Simulation summary

[drift-diffusion with the PBEsol/HSE06 barrier] TiN electrode on a dielectric bilayer of 2.8 nm HfO2 and 0.4 nm SiO2 with 1 scandium, 3 nitrogen and 4 rhenium atoms in the capping, oxygen and contact planes respectively: Vth = 0.434 V, channel sheet charge density = 4.17 10¹²/cm²
[drift-diffusion with the PBEsol/HSE06 barrier] TiC/2.1 nm HfO2/0.7 nm SiO2 (O plane: 3 C, contact plane: 3 Hf + 1 Ta): Vth = 0.394 V, channel sheet charge density = 4.23 10¹²/cm²